La2Pd4Pt2Ga [C2/m] / rMS-RPBEl / electronic DOS in a window of about ±0.4 eV centered on the Fermi energy 0.352 states/eV per atom
Rb2BaCd2S4 [C2/m] / PET-MAD-S 1.6 (machine-learned potential) / Voigt–Reuss–Hill shear modulus 9.35 GPa / Young's modulus (Voigt–Reuss–Hill average) 23.66 GPa / maximum phonon frequency at Γ (simulation cell) 286.2 cm⁻¹ / ν_H 0.265 / polycrystalline P-wave velocity 2.733 km/s / transverse elastic wave velocity in the polycrystal 1.545 km/s